LDA predicts that Ta3SnPb2Se6 (P-62m, No. 189) (remark: doubtful: it includes the strain energy of another functional's geometry) has an energy of mixing from TaSnSe2 and TaPbSe2 in the P-6m2 structure of 1.895 meV/atom.